With HSE06@PBE, we obtain for Bi1 Sb1 Se3 in Cm, #8 a calculated minimum direct band gap of 0.538 eV.
With DFT-LDA, we obtain for Fe2Te3 in P-31c (remark: doubtful: it includes the strain energy of another functional's geometry) a heat of formation of -0.16 eV atom⁻¹.
With DFT (PBEsol), we obtain for Si8 Ta1 Ti3 in Pmm2, #25 a mass density of 5.407 g/cc, a mean NN distance of 2.495 angstrom, a unit cell dimension a of 3.518 angstrom, a unit-cell parameter b of 3.571 angstrom, a lattice parameter c of 13.43 angstrom and a mean bond length between the Ta site and its 10 nearest neighbours of 2.696 angstrom.
With DFT (PBEsol), we obtain for YNbO4 in Cmmm a calculated minimum direct band gap of 2.453 eV. In the lab, YNbO4 (C2/c) shows an optical gap of 4.3 eV (luminescence excitation spectrum).
Calculations on Ag1 Mo1 in Pmma, #51 (using the MoIr cell parameters) with DFT (PBEsol) yield a N(E) within ~0.2 eV of EF of 0.695 states/eV per atom, a mean carrier speed at the Fermi energy of 4.563 10⁵ m/s, an intraband plasma frequency ωp (isotropic average) of 5.754 eV and a (ρλ)_avg over directions of 8.352 10⁻¹⁶ Ω m².
With DFT (PBE), we obtain for an ultrathin sheet of Ge1 Se1 an ionization energy of 4.35 eV.
With DFT-LDA, we obtain for Mg1 S2 Se1 Zn2 in P3m1, #156 an atomic volume of 20.6 A^3/atom.
Calculations on LuFe2GeC in Cmcm with DFT (PBE) yield an atomic volume of 13.4 A^3/atom.
Calculations on Er1 Fe10 Mo2 in Immm, #71 with DFT (PBE) yield an atomic volume of 13.2 A^3/atom.
With DFT (PBEsol), we obtain for Cu1 O6 Sr2 Te1 in Fm3̄m, #225 a mass density of 6.221 g/cc, a mean NN distance of 2.111 angstrom, a unit cell dimension a of 7.903 angstrom and a mean bond length between the Sr site and its 12 nearest neighbours of 2.795 angstrom.
Calculations on ordered NiGe₀.₂₅Si₀.₇₅ in P2₁/m, #11 with DFT (PBEsol) yield a mass density of 6.694 g/cc, a mean NN distance of 2.280 angstrom, a unit cell dimension a of 7.600 angstrom, a unit-cell parameter b of 3.369 angstrom, a lattice parameter c of 7.615 angstrom and a conventional unit cell angle β of 94.64 deg.
With SevenNet-0 (machine-learned potential), we obtain for α-NaVO₃ (+1% (100) biaxial strain) an elastic strain energy of 0.526 meV/atom and a mean in-plane stress (negative in compression) of 0.546 GPa.
Calculations on Mo1 Na2 O6 Re1 in R3̄, #148 with DFT (PBE) yield a mass density of 6.025 g/cc, a mean NN distance of 2.075 angstrom, a unit cell dimension a of 5.487 angstrom, a lattice parameter c of 13.45 angstrom and a mean bond length between the Na site and its 3 nearest neighbours of 2.634 angstrom.
Calculations on Br3 Li6 N1 in I4/m, #87 (uniaxial strain ∥ [100]: -4.5%) with HSE06@PBE yield a calculated minimum direct band gap of 3.508 eV.
With DFT (PBEsol), we obtain for LuYNi4Si4 in C2/m (-0.75% biaxial strain in the (001) plane) an atomic volume of 14.2 A^3/atom.
With DFT (PBE), we obtain for Nb1 Se5 V1 in Pmn2₁, #31 a heat of formation of -0.48 eV atom⁻¹.